formula	symmetry	case	theory	⁵⁷Fe IS range over all sites [mm/s]	ΔE_Q(⁵⁷Fe) [mm/s]
MnFe5Si4	R-3m	element: Fe	r2SCAN	0.09	0.36